Computed values

At the DD-PBE0 on HSE06 geometries level, Feᵢ in diamond cubic silicon (charge +1, spin 3/2, about C3v symmetry, nucleus: Si with 4 Si at 2.35 to 2.39 Å and 1 Fe at 2.78 Å, 2.78 Å from the atom with the most spin, mean of 3 alike) (remark: the isotropic part lacks core polarization) shows an isotropic part of the ²⁹Si hyperfine tensor of -4.79 MHz and a ²⁹Si anisotropic hyperfine parameter b (with A∥ = a + 2b) of 0.78 MHz.